When Sr2ZrRuO6 (I4/m) (at 3 GPa) is calculated with DFT-r2SCAN, the net magnetic moment μ is 0.20 μ_B/atom.
When cobalt chloride (C2/m, No. 12) is calculated with DFT (LDA), the net magnetic moment μ is 0.00 μ_B/atom.